First-principles data

[DFT (r2SCAN)] ordered Si0.5Ge0.25Sn0.25 (R3m): calculated band gap = 0.18 eV
[PET-OMAD-S+D3(BJ) (machine-learned potential)] Zn6TeS4Se (Cm): lowest optical phonon at the zone centre (negative if imaginary) = 53.45 cm⁻¹
[DFT (r2SCAN)] HfRuVSi2 (I-4m2) (remark: doubtful): bulk modulus = 182 GPa
[DFT (r2SCAN)] BaMg2PtAu (I4mm): volume = 23.9 Å³/atom
[DFT (LDA)] VH4O2BrCl (Cm) (remark: not the ground state; doubtful: it includes the strain energy of another functional's geometry): energy of mixing from VH4O2Cl2 and VH4O2Br2 in the C2/m structure = -0.284 meV/atom
[DFT (LDA)] GaAl3P3As (Pm): formation energy = -0.52 eV/atom
[PET-OMat-S (machine-learned potential)] Zn4Ag3 (I4/mmm): bulk modulus = 81 GPa
[DFT (r2SCAN)] La3ScS4 (Cmmm): electron-phonon coupling constant λ = 0.569, electrons' mean free path at 300 K = 4.551 nm
[hybrid DFT (HSE06)] LaPtP (P-6m2): density of states within about 0.2 eV of the Fermi level = 0.266 states/eV per atom, mean Fermi velocity = 3.711 10⁵ m/s, shear modulus (Hill average) = 56.49 GPa, Young's modulus (Hill average) = 147.1 GPa, elastic constant C11 = 232.4 GPa, elastic constant C12 = 118.3 GPa
[DD-RSH-CAM] KScSSe (P3m1): calculated band gap = 3.36 eV
[DFT (PBEsol)] AuLiCu2 (P4/mmm): bulk modulus = 119 GPa
[DFT (r2SCAN)] Ba2SrB2O6 (R-3m): formation energy = -3.08 eV/atom
[WC] Li3Lu2ScSe6 (P-31m): formation energy = -1.64 eV/atom
[r2SCAN0] BaPb2F6 (Immm), at 10 GPa: calculated smallest direct gap = 7.172 eV
[rMS-RPBEl] MgAg2SnSe4 (I-42m) (remark: doubtful: the gap is so narrow that the bands may be inverted): hole mass (harmonic mean over directions) = 0.162 m_e
[DD-RSH-CAM] delafossite AgAlO2 (R-3m), (0001) in-plane biaxial strain of +1%, no out-of-plane cell relaxation: calculated smallest direct gap = 5.125 eV
[DFT (LDA)] BaSr2Sb2 (P-3m1): bulk modulus = 33 GPa
[DFT (PBEsol)] Ga2SbS4 (I4/m), under biaxial strain of +2.4% in the (001) plane (remark: doubtful: a missing or small moment may come from starting with too little spin, or none): density of states within about 0.2 eV of the Fermi level = 0.629 states/eV per atom
[PET-OMat-S (machine-learned potential)] Hg2Cd2S3Te (R3m): elastic constant C44 = 13.08 GPa, Poisson's ratio (Hill average) = 0.350, longitudinal speed of sound in a polycrystal = 3.245 km/s, transverse speed of sound in a polycrystal = 1.557 km/s, elastic Debye temperature = 169.9 K
[HSEsol] TiV2MoN4 (P3m1): calculated band gap = 0.00 eV
[DFT (PBEsol)] ScGa2AlO6 (R-3): electron effective mass = 0.39 m_e
[DFT (r2SCAN)] HfZr4 (Immm), +2% biaxial strain in the (010) plane (remark: without LO-TO splitting): highest zone-center phonon = 164 cm-1
[PET-OMat-S (machine-learned potential)] B19 TiAu (Pmma), +1.5% biaxial strain in the (001) plane, other dimensions held (remark: without LO-TO splitting): highest zone-center phonon = 180 cm-1
[rMS-RPBEl] FrLiS (Cmcm): volume = 40.0 Å³/atom